{"formula": "Pb6In10S21", "sg": "C2/m", "xc": "r²SCAN", "mean net atomic charge of Pb from Bader analysis [e]": 1.12, "mean net atomic charge of In from Bader analysis [e]": 1.43, "mean net atomic charge of S from Bader analysis [e]": -1.00}
{"formula": "ThTl2Te3", "sg": "C2/m", "xc": "r2SCAN+rVV10", "mean net atomic charge of Tl from Bader analysis [e]": 0.47, "mean net atomic charge of Th from Bader analysis [e]": 2.02, "mean net atomic charge of Te from Bader analysis [e]": -0.99}